| crystal | case | method | remark | ΔE_elec (quartet − doublet) [eV] |
|---|---|---|---|---|
| gaseous IrF2(OH)⁺ | doublet, cation of: difluoro(hydroxo)iridium | r2SCAN-D4//ωB97X-D3(BJ) | - | 0.27 |
| gaseous RhF2(OH)⁻ | doublet, anion of: difluoro(hydroxo)rhodium | ωB97M-V//ωB97X-D3(BJ) | - | 0.36 |
| gaseous TaF(NH2) | name: amidofluorotantalum | PBE0-D3(BJ)//ωB97X-D3(BJ) | a ground state's spin is unsure | -0.08 |
| gaseous IrO(OH)⁻ | doublet, anion of: hydroxooxoiridium | r2SCAN-D4//ωB97X-D3(BJ) | - | 0.56 |